Calculated properties

## HfO2 (polar orthorhombic Pca2₁) doped with Al on 12.5% of the cation sublattice and charge-balanced by vacancies on 3.12% of O sites, (111) thin film under -2% epitaxial strain, equal biaxial, one Hf28Al4O62 SQS supercell, single-domain, Cartesian 1 along the longest lattice vector of the polar cell, 3 along +P with fluorite as the zero of polarization
r2SCAN+rVV10 results
remark: not checked against measurements; a more distorted form of the stress-free polar phase is lower
piezoelectric strain coefficient d33,f of a clamped thin film, normal to the film plane: -9.98 pm/V